formula & space group & functional & unscreened plasma frequency [eV] & root mean square (RMS) electron velocity on the Fermi surface [×10⁵ m/s] & ρ$_{0λ}$ product [×10⁻¹⁶ Ω m²] & minimum plasma energy ħω_p [eV] & Drude plasma energy (maximum over directions) [eV] & ρλ along the most favorable axis [×10⁻¹⁶ Ω m²] \\
\hline
In$_8$Sn & I4/mmm & r2SCAN meta-GGA & 8.66 & 13.6 & 9.40 & 8.50 & 8.96 & 8.81 \\